AuHg2InS4 [Pmn21] was studied in r2SCANh+SOC, where its theoretical VBM–CBM gap equals 1.61 eV. Within HSE06, Al6N5As [R3] (-1% (0001) biaxial strain) is found to have a theoretical VBM–CBM gap of 3.37 eV. Within PBE0, Mg2PbSe2Te [Cmc21] is found to have a theoretical VBM–CBM gap of 3.08 eV. Within HSE03, ZrNi4Sb [F-43m] (+2.4% (001) biaxial strain) is found to have a theoretical VBM–CBM gap of 0.00 eV. Within HSE06, SrPd2Pb2 [P4/nmm] is found to have a theoretical VBM–CBM gap of 0.00 eV. Ge2SiN4 [I-42d] (uniaxial strain ∥ [001]: +1%) was studied in HSE06, where its theoretical VBM–CBM gap equals 4.34 eV. Mo3Co3Al2 [R32] was studied in r²SCAN, where its theoretical VBM–CBM gap equals 0.00 eV. Pb3ZrTi2O9 [Cmmm] (external pressure of 6 GPa) was studied in PBEsol, where its theoretical VBM–CBM gap equals 1.96 eV. Within HISS, C10H6P4O4 [Fmmm] is found to have a theoretical VBM–CBM gap of 0.71 eV. Within HSE06, Si2H7NS [Cc] (+0.75% (001) biaxial strain) is found to have a theoretical VBM–CBM gap of 4.03 eV. Mg2SnSiN4 [I-4] was studied in HSE06, where its theoretical VBM–CBM gap equals 3.44 eV. Ti4CdSiC2 [P-6m2] was studied in MS1, where its theoretical VBM–CBM gap equals 0.00 eV.